When As substituting for Ge (site 1 of 2) in Si3Ge2Sn (P3m1) (12.5% As) is calculated with revPBE (remark: doubtful), the net spin moment of the cell is 0.066 μB and the largest spin moment on one atom is 0.002 μB.
We ran DFT (LDA) on Rb5H4Cl (No. 139) and found that its calculated band gap is 2.52 eV.
When Ti at the Zr position (TiZr) in rocksalt ZrC (1 in 16) is calculated with DFT-PBEsol, the density of states within about 0.4 eV of the Fermi level is 0.158 states/eV per atom.
When B2 MgAu (Pm-3m) is calculated with PBE+D3 (remark: doubtful: it includes the strain energy of another functional's geometry), the formation energy is -0.72 eV/atom.
We ran DFT (LDA) on Ge at the Sb position (GeSb) in GaAlAsSb (No. 156) (under -2% of biaxial strain in the (0001) plane (on the ordered crystal's own axes), 1 in 9) and found that its lattice constant a is 4.034 Å, its lattice constant c is 6.866 Å, its mean distance from the doped site to its 4 nearest neighbours is 2.398 Å and its change in volume per atom is -0.173 %.
When Si2CGe (11-20) (No. 156) (6.8 Å film) is calculated with WC, the electron affinity is 4.30 eV.
We ran DFT-PBEsol on Sb at the W position (SbW) (next to 6 Se) in a sheet of W4Se7S (25% Sb) (remark: doubtful) and found that its work function is 4.98 eV.
We ran DFT-PBEsol on MgHfTiO5 (No. 12) (remark: doubtful) and found that its hole mass (harmonic mean over directions) is 1.044 m_e.